compound & system & theory & remark & result \\
\hline
low-density a-InGaZnO$_4$ model with ρ = 4.75 g·cm⁻³ & metal with a share of the trapped electrons at interstitial H (charge -1; with two electrons trapped on metals) & LAK on r²SCAN geometries & such values missed their lab check; a learned potential made the glass; most sites may ionize in a larger cell; some sites include a lasting rearrangement of the glass; most sites are probably less stable than at charge +1 & mean absolute ⁶⁷Zn quadrupolar coupling constant C_Q over 7 sites where that atom is Zn 28.6 MHz; smallest absolute ⁶⁷Zn quadrupole coupling constant C_Q among 7 sites occupied by Zn 17.0 MHz; max abs(C_Q) of ⁶⁷Zn over 7 sites where the atom is Zn 42.6 MHz; 1σ spread in the magnitude of C_Q(⁶⁷Zn) across 7 Zn sites 9.9 MHz \\
a-InZnO (In:Zn = 1:5) & metal with a share of the trapped electrons at an O vacancy holding one H (charge -1; with two electrons trapped on metals) & LAK on r²SCAN geometries & such values missed their lab check; a learned potential made the glass; most sites may ionize in a larger cell; most sites are probably less stable than at charge +1 & mean absolute ⁶⁷Zn quadrupolar coupling constant C_Q over 6 sites where that atom is Zn 29.4 MHz; smallest absolute ⁶⁷Zn quadrupole coupling constant C_Q among 6 sites occupied by Zn 15.0 MHz; max abs(C_Q) of ⁶⁷Zn over 6 sites where the atom is Zn 39.8 MHz; 1σ spread in the magnitude of C_Q(⁶⁷Zn) across 6 Zn sites 9.0 MHz \\